Computed values

1. InGa2BAs4 in Cm, (010) facet, film 9.8 angstroms in thickness: hybrid DFT (HSE06) CBM depth below vacuum 4.05 eV
2. ScI3 (scandium(III) iodide) in R-3, two-dimensional crystal, 2-layer slab: HISS CBM depth below vacuum 3.56 eV
3. BaPtAl6 in P4/mmm: DFT (r2SCAN) unit cell dimension a 4.403 Å, unit-cell edge length c 8.517 Å
4. BaTiF6 (barium fluorotitanate) in R-3m, (11-20) facet, film 14.8 angstroms in thickness: DFT (PBEsol) CBM depth below vacuum 4.55 eV
5. CuZn3Ga in Cmcm, (010) surface, 11.5 Å film: DFT (PBEsol) workfunction 4.27 eV
6. TaTiMn4Al2 in P4/mmm: DFT-LDA computed bandgap energy 0.00 eV
7. Y2C3N6 in C2/m: DFT (r2SCAN) static dielectric constant κ 10.7
8. LaRuFeP2 in I-4m2, (100) surface, 9.8 Å film: DFT (r2SCAN) surface energy σ 1.75 J m-2
9. FrK2NbO4 in I-42m: DFT (PBEsol) (remark: without LO-TO splitting) highest phonon wavenumber at q = 0 (without LO–TO splitting) 797 cm^-1
10. Rh3Cu in I4/mmm, (100) facet, film 9.3 angstroms in thickness: EV93 workfunction 4.36 eV
11. ScAsO3 in R3m: DFT (r2SCAN) computed largest energy gap near the Fermi level 4.583 eV, computed energy gap between occupied and unoccupied states 4.583 eV
12. BSi2As in I-42d, (110) facet, film 3.6 angstroms in thickness: DFT (r2SCAN) computed Eg (direct) 0.718 eV